Relaxed structures from a DFT study of Cu on Ga's site in GaAl3P4 (P-43m)

They can include metastable forms and reference structures, such as a clean host or a free molecule. Learned potentials proposed many of the starting structures, and made any amorphous part.

A periodic cell (Al18CuGa5P24, charge +1, net moment 3 μB), relaxed in HSE06:
48
Lattice="-5.4726 -5.4726 5.4726 -5.4726 5.4726 5.4726 -5.4726 0 -10.9453" pbc="T T T"
Al -8.207 0.031 -8.206
P -6.848 1.386 -6.834
Al -8.201 -2.731 -5.504
Ga -5.475 0 -5.465
Al -8.212 2.749 -5.442
P -9.59 -4.12 -4.128
P -6.849 -1.379 -4.105
P -9.57 1.364 -4.104
Al -10.97 -2.734 -2.742
Al -8.204 -0.005 -2.738
Al -2.737 -0.023 -2.736
Al -5.468 2.727 -2.734
Al -10.905 2.75 -2.746
P -6.849 -4.105 -1.384
P -9.566 -1.386 -1.384
P -4.12 -1.365 -1.373
P -15.062 -1.343 -1.354
P -12.307 1.386 -1.391
P -6.842 1.364 -1.37
P -9.571 4.113 -1.361
Al -8.206 -2.746 -0.003
Ga -10.934 0 -0.019
Ga -5.479 0.002 0.01
Cu -0.001 -0.002 0.001
Al -8.207 2.73 -0.004
P -9.566 -4.104 1.376
P -12.294 -1.365 1.365
P -6.845 -1.384 1.377
P -1.361 -1.351 1.355
P -9.572 1.366 1.363
P -4.109 1.387 1.388
P -6.844 4.114 1.354
Al -5.445 -2.734 2.733
Al -13.677 -0.024 2.728
Al -8.21 -0.005 2.73
Al -10.947 2.728 2.727
Al -5.511 2.752 2.74
P -6.824 -4.12 4.121
P -9.563 -1.381 4.096
P -4.095 -1.364 4.094
P -6.845 1.364 4.098
Al -8.204 2.748 5.436
Al -8.211 -2.733 5.498
Ga -10.938 -0.002 5.455
Ga -5.471 0.005 5.469
P -6.849 -1.361 6.846
P -9.569 1.383 6.829
Al -8.207 0.032 8.201

A periodic cell (Al18CuGa5P24, charge -1, net moment 1 μB), relaxed in HSE06:
48
Lattice="-5.4726 -5.4726 5.4726 -5.4726 5.4726 5.4726 -5.4726 0 -10.9453" pbc="T T T"
P -6.866 1.375 -6.842
Al -8.243 -2.796 -5.45
Ga -5.495 -0.003 -5.489
Al -8.235 2.789 -5.508
P -9.582 -4.188 -4.093
P -6.863 -1.381 -4.115
P -9.579 1.399 -4.115
P -4.123 1.373 -4.124
Al -10.926 -2.787 -2.763
Al -13.654 -0.023 -2.758
Al -8.223 0.007 -2.753
Al -2.752 0.011 -2.759
Al -10.972 2.786 -2.769
Al -5.479 -2.73 -2.738
P -9.582 -1.376 -1.383
P -4.106 -1.368 -1.378
P -12.309 1.38 -1.389
P -6.848 1.366 -1.374
P -9.575 4.102 -1.372
Al -8.209 -2.729 -0.002
Ga -10.95 0.004 -0.011
Ga -5.473 -0.003 0.006
Al -8.212 2.738 -0.001
P -12.314 -1.366 1.372
P -6.838 -1.382 1.386
P -1.377 -1.276 1.371
P -9.574 1.366 1.375
P -4.114 1.375 1.377
P -6.843 4.101 1.365
Al -10.944 -2.731 2.733
Al -5.492 -2.795 2.765
Al -13.668 0.015 2.751
Al -8.196 0.007 2.75
Al -2.768 -0.017 2.754
Al -5.444 2.782 2.757
P -6.849 -4.194 4.099
P -9.56 -1.381 4.109
P -4.122 -1.4 4.122
P -12.296 1.371 4.12
P -6.839 1.4 4.109
Al -8.18 -2.792 5.448
Ga -10.923 -0.001 5.485
Ga -5.474 0.001 5.47
Al -8.184 2.789 5.499
P -6.823 -1.398 6.82
P -9.549 1.377 6.841
P -9.573 -1.287 9.563
Cu -10.94 -0.004 10.941

A periodic cell (Al18CuGa5P24, charge -2), relaxed in HSE06:
48
Lattice="-5.4726 -5.4726 5.4726 -5.4726 5.4726 5.4726 -5.4726 0 -10.9453" pbc="T T T"
P -6.844 1.366 -6.865
Ga -5.469 0.007 -5.505
Al -8.237 2.756 -5.534
Al -8.244 -2.763 -5.435
P -9.609 -4.127 -4.135
P -6.832 -1.358 -4.115
P -9.576 1.384 -4.107
P -12.279 4.129 -4.137
Al -10.909 -2.762 -2.771
Al -11.003 2.751 -2.765
Al -5.473 -2.722 -2.729
Al -13.706 -0.053 -2.707
Al -8.215 0.006 -2.75
Al -2.696 0.053 -2.711
P -6.839 -4.105 -1.364
P -9.583 -1.355 -1.365
P -4.074 -1.373 -1.38
P -12.33 1.365 -1.362
P -6.84 1.376 -1.379
P -9.573 4.092 -1.393
Al -8.207 -2.723 -0.003
Ga -10.968 0.003 0.007
Ga -5.448 0.002 -0.014
Al -8.207 2.751 -0.003
P -9.576 -4.104 1.358
P -12.341 -1.373 1.373
P -6.833 -1.354 1.358
P -9.575 1.376 1.374
P -4.086 1.365 1.354
P -6.841 4.093 1.387
Al -10.943 -2.721 2.722
Al -2.708 -0.052 2.7
Al -8.2 0.006 2.745
Al -13.719 0.052 2.704
Al -5.506 -2.76 2.765
Al -5.411 2.751 2.758
P -6.805 -4.127 4.128
P -9.583 -1.36 4.109
P -4.101 -1.374 4.1
P -6.84 1.386 4.102
P -4.136 4.129 4.131
Al -8.169 -2.762 5.429
Ga -10.945 0.007 5.497
Ga -5.47 -0.009 5.468
Al -8.18 2.756 5.529
Cu -5.472 5.47 5.469
P -6.838 -1.373 6.838
P -9.572 1.365 6.861

A periodic cell (Al18CuGa5P24, charge +2, net moment 2 μB), relaxed in HSE06:
48
Lattice="-5.4726 -5.4726 5.4726 -5.4726 5.4726 5.4726 -5.4726 0 -10.9453" pbc="T T T"
P -6.864 1.39 -6.819
Al -8.206 -2.764 -5.518
Ga -5.494 -0.01 -5.461
Al -8.208 2.778 -5.43
P -9.58 -4.195 -4.1
P -6.872 -1.401 -4.109
P -9.568 1.379 -4.112
P -4.111 1.371 -4.111
Al -13.628 0.046 -2.785
Al -2.778 -0.045 -2.776
Al -10.879 2.786 -2.76
Al -10.977 -2.761 -2.742
Al -8.206 -0.003 -2.745
Al -5.465 2.725 -2.73
P -6.836 -4.099 -1.371
P -9.562 -1.399 -1.401
P -4.139 -1.359 -1.375
P -15.03 -1.278 -1.369
P -12.284 1.399 -1.409
P -6.844 1.362 -1.371
P -9.57 4.119 -1.346
Al -8.208 -2.747 -0.003
Ga -10.912 -0.001 -0.027
Ga -5.499 -0.004 0.02
Al -8.203 2.724 -0.004
P -6.839 4.124 1.343
P -12.275 -1.356 1.364
P -6.85 -1.401 1.397
P -1.387 -1.272 1.375
P -9.566 1.368 1.364
P -4.136 1.395 1.399
Al -5.443 -2.768 2.738
Al -8.208 -0.002 2.736
Al -10.951 2.722 2.722
Al -5.524 2.785 2.747
Al -13.634 -0.048 2.766
Al -2.784 0.056 2.778
P -6.862 -4.189 4.117
P -9.548 -1.392 4.1
P -4.119 -1.388 4.11
P -6.841 1.381 4.104
Ga -10.918 -0.004 5.449
Al -8.196 2.784 5.417
Cu -5.47 -5.466 5.465
Al -8.218 -2.754 5.508
Ga -5.471 0.018 5.47
P -6.827 -1.382 6.826
P -9.548 1.392 6.821

A periodic cell (Al18CuGa5P24, charge +4), relaxed in HSE06 with forces of up to 0.11 eV/Å left:
48
Lattice="-5.4726 -5.4726 5.4726 -5.4726 5.4726 5.4726 -5.4726 0 -10.9453" pbc="T T T"
P -6.855 1.383 -6.83
Al -8.172 -2.732 -5.526
Ga -5.483 -0.013 -5.461
Al -8.188 2.753 -5.409
P -9.526 -4.208 -4.143
P -12.305 -1.38 -4.106
P -6.86 -1.371 -4.103
P -9.572 1.374 -4.111
Al -10.978 -2.777 -2.758
Al -2.802 -0.057 -2.782
Al -13.629 0.061 -2.766
Al -10.861 2.8 -2.774
Al -8.202 -0.007 -2.733
Al -5.464 2.709 -2.723
P -6.828 -4.091 -1.371
P -9.55 -1.412 -1.409
P -4.157 -1.347 -1.364
P -12.27 1.418 -1.413
P -6.845 1.373 -1.36
P -15.027 -1.271 -1.315
P -9.568 4.132 -1.348
Ga -10.907 -0.013 -0.051
Al -8.204 -2.763 -0.004
Ga -5.511 -0.007 0.037
Al -8.204 2.728 -0.005
P -1.406 -1.287 1.323
P -6.846 4.138 1.344
P -9.587 -4.09 1.358
P -6.852 -1.412 1.399
P -12.254 -1.347 1.358
P -9.564 1.377 1.357
P -4.145 1.417 1.413
Al -5.44 -2.776 2.747
Al -8.208 -0.014 2.721
Al -10.955 2.712 2.713
Al -13.611 -0.065 2.774
Al -2.783 0.059 2.761
Al -5.556 2.802 2.766
P -6.888 -4.208 4.141
P -9.555 -1.376 4.088
P -4.114 -1.385 4.103
P -6.846 1.373 4.104
Ga -10.924 -0.016 5.447
Al -8.227 2.751 5.402
Cu -5.477 -5.434 5.477
Al -8.24 -2.734 5.519
Ga -5.471 0.004 5.469
P -9.565 1.378 6.83

A periodic cell (Al18CuGa5P24, charge +3, net moment 1 μB), relaxed in HSE06 with forces of up to 0.10 eV/Å left:
48
Lattice="-5.4726 -5.4726 5.4726 -5.4726 5.4726 5.4726 -5.4726 0 -10.9453" pbc="T T T"
P -6.857 1.389 -6.821
Al -8.193 -2.755 -5.526
Ga -5.487 -0.016 -5.458
Al -8.194 2.765 -5.424
P -9.563 -4.188 -4.129
P -6.872 -1.388 -4.11
P -9.572 1.386 -4.116
Al -10.98 -2.775 -2.756
Al -2.783 -0.06 -2.768
Al -13.621 0.051 -2.79
Al -10.878 2.794 -2.77
Al -8.207 -0.004 -2.744
Al -5.466 2.719 -2.725
P -6.84 -4.093 -1.377
P -9.561 -1.402 -1.406
P -4.15 -1.357 -1.37
P -15.009 -1.263 -1.358
P -12.279 1.409 -1.418
P -6.843 1.365 -1.364
P -9.57 4.125 -1.348
Al -8.207 -2.752 -0.002
Ga -10.915 -0.003 -0.04
Ga -5.499 -0.005 0.03
Al -8.205 2.723 -0.004
P -6.841 4.131 1.345
P -9.579 -4.095 1.368
P -12.264 -1.353 1.361
P -6.847 -1.404 1.404
P -1.41 -1.26 1.358
P -9.567 1.369 1.36
P -4.139 1.407 1.411
Al -8.206 -0.005 2.735
Al -10.952 2.719 2.716
Al -5.437 -2.781 2.751
Al -13.632 -0.062 2.76
Al -2.79 0.055 2.782
Al -5.535 2.789 2.757
P -6.868 -4.188 4.138
P -9.549 -1.383 4.099
P -4.119 -1.382 4.11
P -6.842 1.387 4.11
Ga -10.924 -0.011 5.446
Al -8.213 2.77 5.415
Al -8.227 -2.752 5.517
Ga -5.471 0.009 5.47
Cu -5.468 5.451 5.466
P -6.826 -1.377 6.827
P -9.556 1.389 6.822

A periodic cell (Al18CuGa5P24, charge +1, net moment 3 μB), relaxed in DD-RSH-CAM:
48
Lattice="-5.4726 -5.4726 5.4726 -5.4726 5.4726 5.4726 -5.4726 0 -10.9453" pbc="T T T"
P -6.846 1.38 -6.839
Al -8.199 -2.727 -5.507
Ga -5.466 -0.002 -5.468
Al -8.208 2.742 -5.447
P -9.565 -4.092 -4.099
P -6.849 -1.379 -4.108
P -9.563 1.368 -4.099
Al -10.971 -2.729 -2.736
Al -8.202 -0.008 -2.739
Al -2.742 -0.023 -2.745
Al -10.911 2.741 -2.743
Al -5.47 2.731 -2.732
P -6.846 -4.095 -1.385
P -15.04 -1.363 -1.376
P -9.565 -1.383 -1.383
P -4.107 -1.373 -1.378
P -12.309 1.381 -1.385
P -6.848 1.371 -1.374
P -9.57 4.103 -1.373
Al -8.207 -2.744 -0.004
Ga -10.934 -0.004 -0.006
Ga -5.479 -0.002 -0.002
Al -8.207 2.735 -0.003
P -9.568 -4.095 1.376
P -12.307 -1.372 1.372
P -6.847 -1.383 1.375
P -1.385 -1.374 1.379
P -9.565 1.371 1.368
P -4.106 1.383 1.38
P -6.845 4.104 1.366
Al -5.443 -2.728 2.728
Al -13.672 -0.022 2.737
Al -8.211 -0.009 2.731
Al -2.742 0.031 2.743
Al -10.946 2.732 2.723
Al -5.504 2.743 2.737
P -6.85 -4.093 4.093
P -9.565 -1.382 4.098
P -4.097 -1.364 4.095
P -6.852 1.369 4.092
Al -8.209 2.74 5.44
Cu -5.475 -5.467 5.475
Al -8.213 -2.727 5.499
Ga -10.946 -0.005 5.458
Ga -5.472 0.014 5.469
P -6.846 -1.361 6.846
P -9.572 1.378 6.834
Al -8.202 0.032 8.197

A periodic cell (Al18CuGa5P24, charge -1, net moment 1 μB), relaxed in DD-RSH-CAM with forces of up to 0.11 eV/Å left:
48
Lattice="-5.4726 -5.4726 5.4726 -5.4726 5.4726 5.4726 -5.4726 0 -10.9453" pbc="T T T"
P -6.857 1.368 -6.855
Ga -5.486 -0.003 -5.49
Al -8.218 2.761 -5.506
Al -8.225 -2.767 -5.449
P -9.558 -4.137 -4.081
P -6.85 -1.372 -4.104
P -9.577 1.395 -4.108
Al -10.923 -2.764 -2.752
Al -13.661 -0.024 -2.752
Al -2.749 0.017 -2.756
Al -5.475 -2.73 -2.735
Al -8.219 0.009 -2.749
Al -10.978 2.757 -2.749
P -6.829 -4.096 -1.357
P -9.575 -1.368 -1.377
P -4.097 -1.372 -1.38
P -12.318 1.368 -1.373
P -6.851 1.372 -1.377
P -9.572 4.093 -1.378
Al -8.209 -2.727 -0.003
Ga -10.95 0 -0.001
Ga -5.47 -0.001 -0.003
Al -8.212 2.737 -0.001
P -9.591 -4.094 1.351
P -12.322 -1.373 1.376
P -6.847 -1.368 1.373
P -1.387 -1.337 1.385
P -9.572 1.371 1.377
P -4.101 1.37 1.37
P -6.849 4.093 1.372
Al -5.497 -2.764 2.746
Al -10.947 -2.732 2.731
Al -8.2 0.009 2.747
Al -2.759 -0.026 2.745
Al -5.444 2.757 2.743
Al -13.671 0.016 2.75
P -6.862 -4.138 4.076
P -9.571 -1.373 4.098
P -4.119 -1.394 4.117
P -6.844 1.397 4.105
Al -8.194 -2.768 5.442
Ga -10.935 -0.003 5.485
Ga -5.475 0.002 5.471
Al -8.201 2.763 5.503
P -6.831 -1.395 6.825
P -9.564 1.369 6.849
P -9.557 -1.341 9.553
Cu -10.944 -0.001 10.941

A periodic cell (Al18CuGa5P24, charge -2), relaxed in DD-RSH-CAM:
48
Lattice="-5.4726 -5.4726 5.4726 -5.4726 5.4726 5.4726 -5.4726 0 -10.9453" pbc="T T T"
P -6.844 1.366 -6.87
Ga -5.468 0.006 -5.507
Al -8.233 2.752 -5.534
Al -8.241 -2.759 -5.434
P -9.599 -4.116 -4.124
P -6.831 -1.358 -4.112
P -9.573 1.387 -4.104
Al -10.907 -2.758 -2.768
Al -11.003 2.748 -2.761
Al -5.472 -2.721 -2.729
Al -13.703 -0.054 -2.709
Al -8.215 0.006 -2.749
Al -2.7 0.054 -2.715
P -6.839 -4.101 -1.364
P -9.58 -1.354 -1.364
P -4.07 -1.377 -1.383
P -12.333 1.365 -1.362
P -6.843 1.379 -1.382
P -9.569 4.088 -1.396
Al -8.207 -2.723 -0.003
Ga -10.969 0.002 0.009
Ga -5.447 0.001 -0.017
Al -8.207 2.75 -0.003
P -9.576 -4.1 1.358
P -12.345 -1.376 1.376
P -6.836 -1.354 1.358
P -9.572 1.378 1.377
P -4.082 1.365 1.354
P -6.845 4.089 1.39
Al -10.944 -2.721 2.722
Al -2.712 -0.053 2.702
Al -8.2 0.007 2.744
Al -13.715 0.053 2.708
Al -5.508 -2.756 2.761
Al -5.411 2.748 2.754
P -6.816 -4.116 4.117
P -9.583 -1.36 4.106
P -4.1 -1.377 4.1
P -6.842 1.388 4.098
P -4.126 4.118 4.121
Al -8.173 -2.759 5.428
Ga -10.946 0.006 5.499
Ga -5.471 -0.007 5.468
Al -8.184 2.751 5.529
Cu -5.471 5.47 5.469
P -6.839 -1.377 6.838
P -6.816 4.118 6.818
P -9.572 1.366 6.865

A periodic cell (Al18CuGa5P24, charge +2, net moment 2 μB), relaxed in DD-RSH-CAM:
48
Lattice="-5.4726 -5.4726 5.4726 -5.4726 5.4726 5.4726 -5.4726 0 -10.9453" pbc="T T T"
P -6.86 -1.377 -9.554
Al -8.21 0.03 -8.196
P -6.846 1.382 -6.832
Al -8.194 -2.725 -5.521
Ga -5.46 -0.007 -5.459
Al -8.203 2.735 -5.438
P -9.567 -4.083 -4.107
P -6.854 -1.378 -4.104
P -9.565 1.369 -4.101
Al -10.988 -2.732 -2.738
Al -8.202 -0.006 -2.742
Al -2.733 -0.031 -2.731
Al -10.9 2.737 -2.738
Al -5.47 2.725 -2.73
P -6.857 -4.09 -1.396
P -15.026 -1.359 -1.37
P -9.56 -1.383 -1.389
P -4.113 -1.371 -1.377
P -12.311 1.383 -1.395
P -6.842 1.37 -1.368
P -9.568 4.105 -1.363
Al -8.207 -2.746 -0.005
Ga -10.936 -0.004 -0.014
Ga -5.473 -0.001 0.005
Al -8.204 2.727 -0.002
P -9.561 -4.091 1.382
P -12.295 -1.371 1.367
P -6.85 -1.378 1.374
P -9.571 1.372 1.36
P -4.101 1.388 1.389
P -6.846 4.111 1.364
Al -5.439 -2.724 2.724
Al -13.68 -0.049 2.726
Al -8.211 -0.004 2.729
Al -10.944 2.729 2.72
Al -5.513 2.744 2.739
P -6.836 -4.075 4.111
P -9.565 -1.375 4.091
P -4.099 -1.358 4.092
P -6.851 1.373 4.096
Al -8.21 2.739 5.438
Al -8.221 -2.721 5.504
Ga -10.949 -0.012 5.451
Ga -5.472 0.009 5.468
Cu -5.488 5.453 5.46
P -6.85 -1.354 6.845
P -9.579 1.381 6.829
Al -8.204 0.033 8.192

A periodic cell (Al18CuGa5P24, charge +4), relaxed in DD-RSH-CAM:
48
Lattice="-5.4726 -5.4726 5.4726 -5.4726 5.4726 5.4726 -5.4726 0 -10.9453" pbc="T T T"
P -6.851 1.376 -6.846
Al -8.157 -2.721 -5.535
Ga -5.471 -0.018 -5.471
Al -8.172 2.74 -5.413
P -9.477 -4.169 -4.132
P -12.296 -1.384 -4.112
P -6.855 -1.361 -4.104
P -9.561 1.386 -4.108
Al -10.973 -2.779 -2.763
Al -2.804 -0.06 -2.778
Al -13.614 0.056 -2.772
Al -10.856 2.807 -2.782
Al -8.206 -0.008 -2.737
Al -5.46 2.703 -2.714
P -6.827 -4.085 -1.375
P -9.543 -1.417 -1.409
P -4.156 -1.357 -1.374
P -12.268 1.426 -1.426
P -6.854 1.372 -1.36
P -9.555 4.126 -1.365
P -14.98 -1.292 -1.332
Al -8.205 -2.768 -0.003
Ga -10.907 -0.02 -0.048
Ga -5.511 -0.012 0.035
Al -8.203 2.735 -0.008
P -1.457 -1.319 1.349
P -9.587 -4.087 1.363
P -12.255 -1.358 1.366
P -6.86 -1.416 1.399
P -9.55 1.378 1.357
P -4.148 1.426 1.428
P -6.857 4.129 1.357
Al -8.205 -0.02 2.726
Al -10.959 2.707 2.701
Al -5.445 -2.78 2.751
Al -13.605 -0.065 2.768
Al -2.8 0.054 2.769
Al -5.559 2.811 2.778
P -6.936 -4.169 4.127
P -9.561 -1.369 4.092
P -4.125 -1.392 4.108
P -6.856 1.384 4.1
Al -8.245 2.737 5.402
Cu -5.48 -5.425 5.481
Al -8.254 -2.725 5.528
Ga -10.938 -0.019 5.456
Ga -5.471 0.017 5.47
P -9.568 1.371 6.843

A periodic cell (Al18CuGa5P24, charge +3, net moment 1 μB), relaxed in DD-RSH-CAM:
48
Lattice="-5.4726 -5.4726 5.4726 -5.4726 5.4726 5.4726 -5.4726 0 -10.9453" pbc="T T T"
P -6.858 1.387 -6.833
Al -8.181 -2.745 -5.532
Ga -5.48 -0.02 -5.467
Al -8.183 2.76 -5.424
P -9.52 -4.147 -4.103
P -12.291 -1.383 -4.121
P -6.867 -1.382 -4.108
P -9.567 1.398 -4.113
Al -10.976 -2.771 -2.752
Al -2.788 -0.06 -2.768
Al -13.612 0.047 -2.796
Al -10.878 2.792 -2.766
Al -8.212 -0.005 -2.75
Al -5.467 2.716 -2.718
P -6.835 -4.089 -1.378
P -9.553 -1.401 -1.403
P -4.149 -1.365 -1.381
P -14.973 -1.295 -1.385
P -12.282 1.409 -1.423
P -6.852 1.363 -1.367
P -9.559 4.117 -1.359
Al -8.209 -2.762 -0.003
Ga -10.916 -0.009 -0.031
Ga -5.498 -0.01 0.024
Al -8.204 2.723 -0.003
P -9.585 -4.093 1.372
P -12.268 -1.361 1.373
P -6.858 -1.405 1.399
P -1.441 -1.294 1.383
P -9.558 1.367 1.363
P -4.135 1.409 1.416
P -6.852 4.123 1.355
Al -5.438 -2.773 2.747
Al -8.201 -0.008 2.743
Al -10.953 2.715 2.709
Al -13.628 -0.06 2.762
Al -2.798 0.049 2.786
Al -5.535 2.79 2.757
P -6.907 -4.147 4.106
P -9.553 -1.379 4.097
P -4.124 -1.385 4.115
P -6.849 1.4 4.107
Al -8.228 2.765 5.417
Al -8.236 -2.74 5.521
Ga -10.933 -0.016 5.455
Ga -5.472 0.021 5.47
Cu -5.468 5.456 5.464
P -9.557 1.387 6.832

A periodic cell (Al18CuGa5P24, net moment 2 μB), relaxed in HSE06 with forces of up to 0.12 eV/Å left:
48
Lattice="-5.4726 -5.4726 5.4726 -5.4726 5.4726 5.4726 -5.4726 0 -10.9453" pbc="T T T"
P -6.845 1.37 -6.837
Al -8.213 -2.756 -5.499
Ga -5.47 -0.003 -5.474
Al -8.208 2.768 -5.492
P -9.597 -4.145 -4.153
P -12.295 -1.367 -4.121
P -6.856 -1.379 -4.117
P -9.571 1.397 -4.114
Al -10.959 -2.769 -2.766
Al -13.65 0.003 -2.764
Al -8.211 0.008 -2.75
Al -10.948 2.788 -2.774
Al -5.481 -2.739 -2.745
Al -2.732 -0.013 -2.717
P -6.854 -4.104 -1.382
P -9.575 -1.386 -1.399
P -4.121 -1.371 -1.371
P -15.009 -1.295 -1.377
P -12.297 1.386 -1.402
P -6.842 1.369 -1.371
P -9.569 4.104 -1.373
Al -8.209 -2.735 -0.003
Ga -10.939 0.001 -0.024
Ga -5.48 -0.002 0.013
Al -8.204 2.737 0.001
P -9.564 -4.104 1.377
P -12.3 -1.37 1.363
P -6.843 -1.39 1.395
P -1.405 -1.282 1.367
P -9.574 1.366 1.363
P -4.125 1.385 1.387
P -6.842 4.114 1.369
Al -10.936 -2.734 2.739
Al -13.685 -0.015 2.715
Al -8.199 0.011 2.747
Al -5.457 -2.77 2.767
Al -2.765 0.014 2.755
Al -5.46 2.786 2.763
P -9.559 -1.374 4.109
P -4.112 -1.369 4.111
P -6.839 1.399 4.111
P -6.823 -4.149 4.165
Cu -5.475 5.34 5.449
Al -8.205 -2.75 5.495
Ga -10.942 0.002 5.466
Ga -5.469 0.017 5.468
Al -8.206 2.771 5.483
P -9.568 1.375 6.838

A periodic cell (Al18CuGa5P24, charge -1, net moment 1 μB), relaxed in HSE06 with forces of up to 0.10 eV/Å left:
48
Lattice="-5.4726 -5.4726 5.4726 -5.4726 5.4726 5.4726 -5.4726 0 -10.9453" pbc="T T T"
Al -8.167 -0.026 -8.224
P -6.848 1.366 -6.822
Al -8.259 -2.755 -5.458
Ga -5.473 -0.004 -5.466
Al -8.26 2.749 -5.505
P -9.677 -4.096 -4.119
P -6.855 -1.378 -4.099
P -9.583 1.369 -4.092
P -4.092 1.363 -4.086
P -12.251 4.112 -4.086
Al -10.97 -2.726 -2.729
Al -5.467 -2.725 -2.73
Al -8.215 0.002 -2.735
Al -2.661 0.03 -2.707
Al -10.988 2.713 -2.719
P -6.867 -4.102 -1.391
P -9.589 -1.358 -1.356
P -4.063 -1.373 -1.385
P -6.829 1.369 -1.379
P -9.587 4.086 -1.366
P -12.353 1.346 -1.347
Al -8.215 -2.735 0
Ga -10.976 -0.003 0.017
Ga -5.438 -0.002 -0.021
Al -8.202 2.739 -0.004
P -6.832 -1.359 1.344
P -4.063 1.356 1.343
P -12.354 -1.373 1.373
P -9.583 1.373 1.368
P -6.822 4.096 1.364
Al -10.95 -2.721 2.727
Al -5.462 -2.722 2.72
Al -13.752 0.019 2.706
Al -8.202 0.002 2.728
Al -5.423 2.721 2.722
P -6.754 -4.074 4.117
P -9.57 -1.365 4.096
P -4.093 -1.357 4.094
P -6.833 1.373 4.09
P -4.149 4.104 4.096
Al -8.164 -2.742 5.446
Ga -10.943 0.015 5.46
Ga -5.469 -0.002 5.468
Al -8.15 2.762 5.499
Cu -5.478 5.452 5.461
P -6.85 -1.349 6.841
P -9.564 1.381 6.82
Al -8.255 -0.028 8.219

A periodic cell (Al18CuGa5P24, net moment 2 μB), relaxed in DD-RSH-CAM:
48
Lattice="-5.4726 -5.4726 5.4726 -5.4726 5.4726 5.4726 -5.4726 0 -10.9453" pbc="T T T"
P -6.881 -1.349 -9.533
P -6.852 1.36 -6.84
Al -8.197 -2.715 -5.521
Ga -5.453 0.008 -5.474
Al -8.209 2.744 -5.49
P -6.851 -1.366 -4.107
P -9.578 1.395 -4.106
P -9.498 -4.031 -4.031
Al -8.218 0.015 -2.751
Al -10.999 -2.724 -2.733
Al -5.471 -2.729 -2.745
Al -2.715 0.02 -2.723
Al -5.465 2.73 -2.735
Al -10.965 2.752 -2.744
P -6.845 -4.094 -1.377
P -14.984 -1.356 -1.408
P -9.576 -1.371 -1.387
P -4.093 -1.373 -1.385
P -12.313 1.369 -1.381
P -6.845 1.369 -1.373
P -9.571 4.089 -1.37
Al -8.212 -2.73 -0.006
Ga -10.951 0.002 0.006
Ga -5.465 -0.009 -0.002
Al -8.202 2.737 0.005
P -9.561 -4.094 1.371
P -12.312 -1.385 1.371
P -6.85 -1.374 1.374
P -9.573 1.375 1.371
P -4.105 1.378 1.365
P -6.845 4.107 1.374
Al -5.492 -2.757 2.742
Al -8.202 0.012 2.739
Al -2.763 0.003 2.745
Al -5.455 2.76 2.739
Al -13.663 -0.04 2.752
P -6.815 -4.122 4.131
P -9.562 -1.375 4.091
P -4.125 -1.368 4.096
P -6.844 1.399 4.1
Cu -5.535 5.34 5.404
Al -8.2 -2.755 5.451
Ga -10.934 -0.011 5.469
Ga -5.473 0.014 5.467
Al -8.206 2.756 5.488
P -6.847 -1.367 6.815
P -9.578 1.371 6.839
Al -8.191 0.004 8.18
